DFT results

According to r2SCAN, a (11$\bar{2}$0) surface slab of ordered InP$_{0.75}$Sb$_{0.25}$ (thickness ≈ 11 Å, indexed as {110} in the underlying cubic cell, As substituted for the outermost Sb) has an electron affinity of 4.02 eV.
According to PET-OMat-S (machine-learned potential), a neutral Cl vacancy (2-fold site) in K2NaMnCl6 [I4/m] (30-atom cell, from the pure elements) has a formation energy of 1.39 eV.
At the LDA level, a (100) slab of ordered Cd$_{0.5}$Hg$_{0.5}$S [No. 33] (thickness t = 14.3 Å) shows an ionization energy of 5.94 eV.
At the WC level, the point defect Ga$_{Mg}$ in Mg$_{6}$TiO$_{8}$ [No. 225] (16.7% Ga substitution) (remark: doubtful: a missing or small moment may come from starting with too little spin, or none) shows a calculated widest gap near the Fermi level of 3.115 eV.
According to HSE06, the (100) surface of K2MgGeS4 [C2] (10.6 Å film) has a calculated band gap of 3.49 eV.
At the r2SCAN+rVV10 level, ordered Ta$_{0.5}$Nb$_{0.5}$WCo$_{6}$ [No. 25] shows a density of states within about 0.4 eV of the Fermi level of 0.591 states/eV per atom, a spin polarisation near the Fermi level of -24.48 % and a largest spin moment on one atom of 0.709 μB.
At the SevenNet-0 (machine-learned potential) level, a neutral Ga vacancy (next to 4 P) in Ga2Al2NP3 [P1] (32-atom cell, from the pure elements) shows a formation energy of 1.90 eV.
At the rev-vdW-DF2 level, the point defect Zr$_{i}$[0] in Hf$_{3}$ZrIn$_{3}$ [No. 176] (28-atom simulation cell, with respect to the elemental phases) (remark: doubtful: it includes the strain energy of another functional's geometry) shows a formation energy of 3.82 eV.
According to PBEsol, a (010) slab of Hg$_{2}$ZnTe$_{3}$ [No. 9] (thickness t = 20.3 Å) has an electron affinity of 4.48 eV.
At the r2SCAN level, Y5GaAl4 [P4/mmm] shows a volume of 23.2 Å³/atom.
According to LDA, the point defect H$_{i}$[0] in In$_{5}$Al$_{2}$PAs$_{6}$ [No. 44] (28-atom simulation cell, with respect to the elemental phases) (remark: doubtful: it includes the strain energy of another functional's geometry) has a formation energy of 1.35 eV.
At the vdW-DF2 level, the point defect V$_{Ni}$[0] (next to 2 Fe, 2 Ge and 8 Ni) in FeNi$_{6}$Ge [No. 123] (32-atom supercell) shows a density of states within about 0.4 eV of the Fermi level of 0.878 states/eV per atom, a spin polarisation near the Fermi level of -31.24 %, a net spin moment of the cell of 19.51 μB and a largest spin moment on one atom of 2.782 μB.
At the LDA level, a (11$\bar{2}$0) slab of InVSe$_{2}$ [No. 187] (thickness t = 9.8 Å) (remark: doubtful: it includes the strain energy of another functional's geometry) shows a surface energy of 0.95 J/m2.
At the LDA level, Cs2CaCd2S4 [C2/m] shows a mean electron effective mass of 0.25 m_e.
At the PBEsol+D3(BJ) level, In substituting for Sb in tetradymite-type Sb2SeTe2 [R-3m] (1 in 14) (remark: doubtful: it includes the strain energy of another functional's geometry) shows a substitution energy of -0.35 eV.
At the HSE06+D3(BJ) level, SnAsSe$_{3}$ [No. 160] (remark: doubtful: it includes the strain energy of another functional's geometry) shows a formation energy of -0.21 eV/atom.